Computed values

Mo(PF3)6* → Mo(PF3)5* + PF3* on the Mo/Si-terminated tetragonal MoSi2(110) surface
functional: r²SCAN+rVV10//rev-vdW-DF2
remark: the same calculation in rev-vdW-DF2 missed its lab check; only an estimate, as no saddle converged
activation barrier from the adsorbed reactant: 1.41 eV
energy of the transition state relative to the gas-phase reactant: 0.64 eV